Calculations on one Ar atom in vitreous Zr2Al2O7 (min.-energy site, 1 cell, d(center–nearest atom) = 2.15 Å in pristine glass, min. contact d(Ar···O) = 2.60 Å) with r2SCAN+rVV10 (remark: not checked against measurements; a learned potential made the glass) yield an incorporation energy relative to the isolated gas species (negative if bound) of 1.23 eV and a ΔZPE of dissolution of 0.03 eV.
Calculations on the reaction GaCl3(g) → GaCl2* + Cl* (dissociative adsorption; GaCl2 goes to the Sb atom and Cl to the Ga atom) at two bonded surface atoms (bare Ga and bare Sb) on clean GaSb(110) surface (1.58 nm² surface cell) with ωB97M-V//r2SCAN+rVV10 (remark: not checked against measurements) yield a ΔE_ads before reaction (negative if bound) of -2.10 eV and a reaction energy ΔE, separated reactants → product of -1.78 eV.
Calculations on an O interstitial defect complexed with a B dopant on a Si site (O_i–B_Si) in 4H-silicon carbide (4H polytype, charge -1, Cs symmetry, atom: the defect's O, with 1 C and 1 B as neighbours) with r2SCAN yield a largest eigenvalue of the on-site force-constant matrix (all other atoms held fixed) of 57.4 eV/Å², an intermediate principal value of the onsite force-constant tensor Φii (all other atoms clamped) of 18.0 eV/Å² and a smallest eigenvalue of the on-site force-constant matrix with all other atoms held fixed of 2.50 eV/Å².
With HSE06 (relaxed in HSE06), we obtain for F on O's site in amorphous Ga-Zn oxide (Ga:Zn = 1:2) (at an O site originally bonded to Ga at 1.77 Å, Zn at 1.90 Å, Zn at 1.96 Å, Fermi level at the conduction band minimum, against ½F2 and ½O2) (remark: a learned potential made the glass; not checked against measurements; one site in one model) a formation energy in charge state +1 of -0.48 eV.
With r2SCAN+rVV10, we obtain for a free-standing (111) film of 5 cation layers cut from cubic (fluorite, Fm-3m) CeO2 (with 3 HCl taken up on each face per 51 Å² cell) (remark: not checked against measurements; sensitive to the arrangement of H) a magnitude of the vacuum-level step across the film of 0.00 eV and an IP − IP_bare (each from the bulk valence band edge and averaged over both faces) of 1.75 eV.
Calculations on an N atom (in C4H12N2Si; bonded to 2 C and Si; accepting an H bond from N; one of 2 alike) of the adsorbed product of the step N-SiH(NMe2)2* + H → N-Si(NMe2)2* + H2 (earlier: SiH(NMe2)3 binds at N-H and loses NMe2 as HNMe2) on β-Si3N4(0001) slab terminated by 6.0 NH2 and 6.0 NH per square nanometer of surface (adsorbed at an areal density of 0.67/nm²) with PBEsol ΔSCF on r2SCAN+rVV10 geometries (remark: not checked against measurements; the product may have lower forms) yield a ΔEB(N 1s) relative to gas-phase 3DMAS (N bound to 2 C and Si) of -1.10 eV.
With r2SCAN, we obtain for an O atom (bonded to 2 In and 1 Ga; 2.98 Å from the defect) at interstitial H (charge +1; as a hydroxyl; nearest metals Ga at 2.5 Å, In at 2.5 Å, In at 2.6 Å, In at 2.6 Å and In at 3.1 Å) in amorphous In-Ga-O with In:Ga = 3:1 (remark: such values missed their lab check; a learned potential made the glass) a ¹⁷O quadrupolar coupling constant C_Q of 5.48 MHz and an EFG tensor asymmetry of 0.65.
With DD-PBE0 on HSE06 geometries, we obtain for an Al monovacancy complexed with a Sc dopant on an Al site (V_Al–Sc_Al) in wurtzite aluminum nitride (charge -1, spin 1, about Cs symmetry, nucleus: N with 4 Al at 1.88 to 1.90 Å, 2.9 Å from the atom with the most spin, mean of 2 alike) a ¹⁴N Fermi contact hyperfine constant of 1.80 MHz, a nitrogen-14 anisotropic hyperfine parameter (A∥ − a)/2 of 1.04 MHz, a ¹⁴N quadrupole coupling constant e²qQ/h of -0.04 MHz and a Voronoi spin population of the atom of 0.034 electrons.
Calculations on the band of the O-H stretch of OH bonded to Hf (the 3rd highest in wavenumber of 3 such; one mode per cell) at the reacting site before the step Hf-O-H* + Hf(NMe2)4 → Hf-O-Hf(NMe2)3* + HNMe2 (earlier: HfCl4 binds at O-H and loses Cl as HCl, then H2O replaces the grafted group's Cl with OH, releasing HCl (three times)) on low-cristobalite SiO2(101) (single-silanol coverage: 4.9 nm⁻²) (cell area 1.6 nm²) with PBEsol (remark: not checked against measurements) yield a per-cell infrared absorption intensity for light polarized normal to the surface of 23 km/mol.
Calculations on OH/H2O-terminated GaN(0001) (3:1, one ligand on every top Ga) after HCl adsorption at 7.6 nm⁻² (1.05 nm² surface cell) with HSE06//r2SCAN+rVV10 (remark: a rebuilt layer, which a real surface needn't reach; the polar slab has an unscreened field; the starting surface has a lower form) yield an E_HOMO of the slab's top half (vs. vacuum level) of -7.81 eV and an E_CBM − E_vac for the slab's top half of -4.15 eV.
Calculations on an N atom (bonded to 2 C and Hf; N-C 1.45 Å, N-Hf 2.08 Å) of intact adsorbed Hf(NEtMe)4 on a-InGaZnO4 (6.9 OH/nm²) (adsorbed at an areal density of 0.43/nm²) with r2SCAN ΔSCF on r2SCAN+rVV10 geometries (remark: its lab check passed, but had no case like this; one small patch, and a learned potential made the glass; the surface is metastable, as it has a lower form; at best metastable, as a reacted form is lower) yield a N 1s BE (vs. E_vac of the adsorbate-free surface, one-point calibration to experiment) of 402.21 eV.
Calculations on an In atom (with a share of the trapped electrons; neighbours O at 2.18, 2.19, 2.20 and 2.30 Å; nearest metal In at 3.03 Å; 1.41 Å from the defect) at an O vacancy with one H 3.4 Å away (charge -1; as H on metal; the missing O was bonded to 1 In, 1 Ga and 2 Zn; the metals nearest to the vacant site are In at 1.4 Å, In at 2.1 Å, In at 2.1 Å, Zn at 3.0 Å and Ga at 3.4 Å) in amorphous phase of In-Ga-Zn-O with 4:2:3 cation stoichiometry with LAK on r2SCAN geometries (remark: such values missed their lab check, which had only other elements; a learned potential made the glass; metals trap two of the electrons, and in HSE06 such forms are almost never as stable as charge +1; the sign means little, as η is near 1) yield a quadrupole coupling constant C_Q of ¹¹⁵In of -138 MHz and an EFG tensor asymmetry of 0.79.